crystal; symmetry; system; functional; remark; result
amorphous Si4O5N2; -; reaction Si-N + H2O → Si-OH + H-N of one molecule with one Si-N bond, at one 1.73 Å bond picked as typical, with the attacked Si bonded to 2 O and 2 N, and the leaving N to 3 Si at angles of 107° and 129° to the bond, with the molecule beside it, before it reacts; r²SCAN+rVV10; "a learned potential made the glass; other bonds change too"; "Si–N distance for the scissile bond (attacked to departing atom) 1.73 Å; distance between the attacked Si and the O of the molecule 3.71 Å; r(O_mol···H_transferred) 0.98 Å; leaving N–transferred H separation 4.37 Å"
regular Hf–O bond near the interface between amorphous In2O3 and amorphous HfO2 on top of it; -; 2.0 Å into the amorphous HfO2 from interface 1, total charge 0, reaction: among the atoms of Hf-O + HF, a step that breaks In-O, In-O, In-O, In-O, In-O, Hf-O, Hf-O, Hf-F, Hf-O, Hf-O and Hf-F and forms In-O, In-O, In-O, In-O, Hf-O, Hf-O, Hf-F, Hf-F, Hf-O and Hf-O; r²SCAN; "one path at one site in one model; may include a change elsewhere in the stack; not checked against measurements"; reaction energy 0.58 eV
wurtzite GaN; P63mc; Sc on Ga's site next to interstitial H, charge +1, Cs symmetry, local vibrational mode: the 2nd highest of 5, a bend or wag of H across its bond to N; r²SCAN; -; "mode kinetic energy fraction on the defect H 0.97; polar angle θ of the displacement relative to c (defect H) 19 °"
the reaction Ru(C2H5)(Cp)* → Ru(C2H5)* + (Cp)* on Ru(0001); -; -; RPBE//rev-vdW-DF2; this method puts whole depositions too far uphill; surface reaction energy ΔE, each adsorbate in its own cell -0.54 eV
wz-AlN with a cation-site Cr concentration of 33.3%; -; cell and ions relaxed to zero stress, single Al32Cr16N48 SQS cell; r²SCAN; not checked against measurements; "cell parameter a 3.180 Å; lattice constant c 4.898 Å"
zinc telluride (ZnTe); F-43m, #216; scandium on a zinc site at a coherent twin boundary (CTB) on (111), twinned by rotation, not reflection, net charge +1; r²SCAN; -; "Bader charge of Sc at the site nearest the fault plane 1.68 e; shortest interatomic distance from Sc at the site adjacent to the fault plane (closest site) 2.784 Å; Bader charge on Sc in the bulk-like region far from the fault 1.68 e; shortest bond length of Sc in the bulk-like region away from the fault 2.783 Å"
polar orthorhombic (Pca21) ZrO2 with Ce on 12.5% of the cation sites, with the dopants filling adjacent cation planes in turn, normal to the polar phase's a axis; -; stress-free, Zr28Ce4O64 cell; r²SCAN+rVV10; -; "effective coordination of Ce atoms 6.7; average bond distance of Ce to its bonded neighbors 2.265 Å; effective coordination of Zr atoms 6.7; average bond distance of Zr to its bonded neighbors 2.152 Å; effective coordination of O atoms 3.4; average bond distance of O to its bonded neighbors 2.161 Å"
a free-standing (111) film of 5 cation layers cut from monoclinic (P21/c) Hf0.5Zr0.5O2; -; Hf and Zr in alternate planes, at -1.5% biaxial strain, bare; r²SCAN+rVV10; not checked against measurements; "in-plane normal stress of the equally strained bulk along the 7.18 Å lattice vector (positive in tension) -6.36 GPa; normal stress in the film plane at 90° to the 7.18 Å cell edge for bulk material under identical strain (compression negative) -4.02 GPa; magnitude of the in-plane shear component of the bulk stress tensor at the same strain (x along the 7.18 Å cell vector) 1.05 GPa; surface stress along the 7.18 Å cell edge (tensile positive) 4.88 N/m; in-plane surface stress normal to the 7.18 Å lattice vector (positive = tensile) 1.53 N/m; absolute in-plane shear surface stress parallel to the 7.18 Å cell edge 1.71 N/m"
gaseous AsH(NH2); -; name: amidohydridoarsenic; CCSD(T)//ωB97X-D3(BJ); not checked against measurements; "vertical ionisation energy (VIE) 7.53 eV; adiabatic ionization potential 7.34 eV; vertical first electron affinity 0.30 eV; adiabatic electron affinity Eea 0.81 eV; VDE (anion) 1.09 eV"
Pca2_1 HfO2 (110) slab in vacuum (5 cation layers); -; c as the polar axis, unpassivated; r²SCAN+rVV10; "not checked against measurements; the k-mesh can miss a band edge"; "ionization energy of the surface with the higher vacuum level 5.46 eV; ionisation energy I measured to the lower of the slab's two vacuum levels 5.36 eV; E_vac − E_CBM at the surface with the higher vacuum level 1.80 eV; electron affinity (EA) on the lower-vacuum-level side 1.71 eV; calculated band gap Eg (counting any surface states) 3.7 eV"
nickel monoaluminide (NiAl); Pm-3m, #221; substitutional V on the Ni sublattice at an anti-phase boundary on (110), shift vector 1/2[1-11], laterally offset from the ideal fault structure; RPBE on r²SCAN geometries; not checked against measurements; E_seg at the site nearest the fault plane, negative for binding -0.132 eV
Al3Li; Pm-3m, #221; Al-on-Li antisite; PBEsol + dilute-defect thermodynamics; "not checked against measurements; defects are too plentiful for the dilute model"; E_f,eff (low T, stoichiometric composition) 0.23 eV
uncovered (111) face of iridium; -; "Cl atom (bonded to Si, and to Ir of the surface; Cl-Si 2.18 Å, Cl-surface Ir 2.49 Å) of intact adsorbed SiHCl3, adsorbate coverage of 0.98 per nm²"; r²SCAN ΔSCF on r²SCAN+rVV10 geometries; "its lab check passed, but had no case like this; partly dissociated, with a bond stretched by over 18%; at best metastable, as a reacted form is lower"; chlorine 2p3/2 electron binding energy below the Fermi level after calibration against a single experimental peak 198.93 eV
InGaZnO4 (amorphous); -; "Zn atom (bonded to 3 O and 1 H; to 4 O without the defect; 2.00 Å from the defect) at an O vacancy holding one H (charge +1; as H on metal; the missing O was bonded to 1 In, 1 Ga and 1 Zn; nearest metals Ga at 1.7 Å, Zn at 2.1 Å, In at 2.3 Å, Zn at 2.8 Å and Zn at 3.0 Å)"; r²SCAN; "such values missed their lab check; a learned potential made the glass"; "C_Q(⁶⁷Zn) 41.6 MHz; quadrupolar asymmetry parameter ηQ 0.69"
amorphous In-Ga mixed oxide with a molar In-to-Ga ratio of 1:2; -; "H atom (neighbours Ga at 1.53 Å (which has 3 O), Ga at 2.08 Å (5 O); nearest O at 2.26 and 2.42 Å) at interstitial H (charge -1; as H on metal; nearest metals Ga at 1.5 Å, Ga at 2.1 Å, In at 2.8 Å, Ga at 2.8 Å and In at 2.9 Å)"; r²SCAN; "such values missed their lab check, which had only other elements; a learned potential made the glass; usually not the lowest form at this charge"; "nuclear quadrupole coupling constant C_Q of ²H 0.089 MHz; quadrupolar asymmetry parameter ηQ 0.15"
the reaction AlCl3I* → AlCl2I* + Cl* on Al/Sc-terminated Al3Sc(111); -; -; r²SCAN+rVV10//rev-vdW-DF2; this method puts whole depositions too far uphill; surface reaction energy ΔE, each adsorbate in its own cell -0.78 eV
gas-phase dissociative ionization e⁻ + SiH3(vinyl) → SiH2(vinyl) + H⁺ + 2 e⁻; -; -; r²SCAN-D4//ωB97X-D3(BJ); not checked against measurements; thermodynamic energy threshold E_thr at 0 K 17.20 eV
aqueous-phase hydrolysis of the Si-Ge linkage by water in the Si(GeH3)2(OH)-GeH3 cluster representing SiGe; -; 3 additional explicit water molecules, pure water, associative mechanism; ωB97M-V/SMD//B3LYP-D4; this method missed its lab check; "electronic energy of the pre-reaction complex with respect to the separated reactants -37.6 kJ mol⁻¹; electronic energy change from the isolated reactants to the first TS (silicon–oxygen bond formation and hydrogen transfer) 35.0 kJ mol⁻¹; relative electronic energy of the first intermediate (adduct, separated reactants = 0) 35.3 kJ mol⁻¹; electronic energy of TS2 (H transfer) relative to the separated reactants 52.1 kJ mol⁻¹; INT2 (adduct) electronic energy relative to infinitely separated reactants 42.4 kJ mol⁻¹; third-transition-state electronic energy ΔE measured from the isolated reactants (Si–Ge bond scission accompanied by H transfer) 53.2 kJ mol⁻¹"
an isolated pair of neutral Pt and Au atoms; -; lowest electronic state found, relative to the separate atoms; scalar-relativistic CCSD(T); "not checked against measurements; lacks spin-orbit coupling, which matters here"; "interaction energy ΔE_int at 1.2 Å 140.3 eV; interaction energy ΔE_int at 1.3 Å 90.40 eV; interaction energy ΔE_int at 1.4 Å 57.57 eV; interaction energy ΔE_int at 1.5 Å 36.18 eV; interaction energy ΔE_int at 1.6 Å 22.28 eV; interaction energy ΔE_int at 1.8 Å 7.208 eV"
clean Cu2O(111) surface; -; ordered monolayer of the phosphonic acid C4H11O3P (R-PO(OH)2 → RPO3H* + H*, R = butyl, H* on a surface anion); optB88-vdW on rev-vdW-DF2 geometries; "not checked against measurements; a non-stoichiometric surface may be more stable; a small difference, which magnifies errors; at one density or more, not every molecule is bonded to the surface; at one density or more, protons moved, so the layer isn't quite the equation's product; at one density or more, includes a rearrangement of the surface"; differential reaction energy per molecule from 3.23 to 4.84 molecules/nm² (negative = favorable) -2.0 eV
aqueous cleavage of the In-O bond of [In(OH)3-OSi(OH)3]⁻ (a cluster model of a silicate of In) by HF with H3O⁺; -; 3 additional explicit water molecules, 1 M preassociated etchant, incoming ligand binds to the metal first; PBE0-D3(BJ)/SMD//B3LYP-D4; "this method missed its lab check; includes the metal's uptake of water; the metal may hold too few waters; forms with a further bridge, which can be much lower, were left out"; Gibbs free energy change from the separated reactants to the product complex at 25 °C -81.0 kJ mol⁻¹
gas-phase dissociation GeCl2(NMe2)2 → GeCl(NMe2)2 + Cl; -; -; ωB97M-V//ωB97X-D3(BJ); not checked against measurements; D_0 4.08 eV
interstitial H in amorphous In-Ga-Zn oxide (In:Ga:Zn = 3:1:1); -; charge -1, with H bonded to Zn at 1.63 Å, Zn at 1.75 Å, and 2.43 Å from the nearest O; r²SCAN; "a learned potential made the glass; this method's wavenumbers just missed their lab check"; "highest harmonic wavenumber of H 1539 cm-1; q_Bader(H) -0.45 e"
amorphous In-Ga mixed oxide with a molar In-to-Ga ratio of 1:5; -; "O atom (of a hydroxyl; neighbours Ga at 1.88 Å (which has 4 O), In at 2.14 Å (6 O); H at 0.973 Å; 0.97 Å from the defect) at interstitial H (charge +1; as a hydroxyl; nearest metals Ga at 2.4 Å, Ga at 2.6 Å, In at 2.7 Å, Ga at 2.9 Å and Ga at 3.6 Å)"; r²SCAN; "not checked against measurements; a learned potential made the glass; without the cell's charged background, about 0.2 eV higher per unit of positive charge; with the core hole its sign may differ"; "initial-state oxygen 1s core-electron binding energy minus its mean value in the film without defects 0.96 eV; initial-state O 1s core-level binding energy shift relative to the same atom in the defect-free structure 1.01 eV"